DFT results

Q: What does SevenNet-0 (machine-learned potential) give for BaCaNi in P21/m (+2% uniaxial strain along [100]) (remark: doubtful: it relaxed to a cell whose proportions differ from the given one's by over 8%)?
A: The volume per atom is 35 Å3/atom.

Task: estimate the HSE06 result for WCl3 in R-3c (remark: doubtful: a missing or small moment may come from starting with too little spin, or none; without LO-TO splitting).
Answer: maximum zone-center phonon frequency (no LO-TO splitting) 374 1/cm

Q: What does PBEsol give for Mn2Fe2HfZrSi4 in C222 (+3.6% shear strain between [010] and [001])?
A: The magnetization M is 0.6 μB/atom.

Task: estimate the EAM (force field) result for WPt4 in I4/m.
Answer: volume per atom 16 Å3/atom

Task: estimate the r²SCAN result for MgCuPdAu in Pmmm.
Answer: EPC constant λ 0.119 and average distance an electron travels between collisions at 300 K 37.49 nm

Task: estimate the LDA result for Br5ClCs2Li4 in I-42m (at 1.5 GPa).
Answer: theoretical Eg (direct) 4.767 eV

Q: What does r²SCAN give for Ba3MgO in Pm-3m (+2% biaxial strain in the (001) plane, other dimensions held)?
A: The electronic DOS in a window of about ±0.2 eV centered on the Fermi energy is 0.915 states/eV per atom, the E(ε) − E(0) is 4.886 meV/atom and the mean in-plane normal stress in the tension-positive convention is 1.053 GPa.

Task: estimate the PBEsol result for Cr7Ge in Pm-3 (+1% biaxial strain in the (001) plane).
Answer: lowest zone-centre optic mode frequency (negative when imaginary) 156.2 1/cm

Task: estimate the r²SCAN result for CaIInO2 in C2/m (remark: without LO-TO splitting).
Answer: maximum zone-center phonon frequency (no LO-TO splitting) 554 1/cm

Q: What does HSE06 give for FTeY in C2/m?
A: The theoretical band gap is 1.1 eV.

Task: estimate the mBEEF result for AgCoLaSi2 in F222 (remark: doubtful: it includes the strain energy of another functional's geometry).
Answer: E_mix (ref. LaAg2Si2 and LaCo2Si2, both I4/mmm) 54.07 meV/atom

Task: estimate the PBEsol result for Al5Co in Pmmm.
Answer: volume per atom 14 Å3/atom

Q: What does PBEsol give for La3Au3Bi2SbH3 in R3 (remark: doubtful)?
A: The static dielectric constant ε0 is 40.

Task: estimate the r2SCAN-L result for IrMgNiZr in F-43m.
Answer: volume per atom 16 Å3/atom

Task: estimate the LAK result for AuBrO2Sr2 in R-3m (remark: doubtful: it includes the strain energy of another functional's geometry).
Answer: ΔEf -2.4 eV per atom

Task: estimate the PET-OMat-S (machine-learned potential) result for GaHf4In in C2/m.
Answer: ΔEf -0.2 eV per atom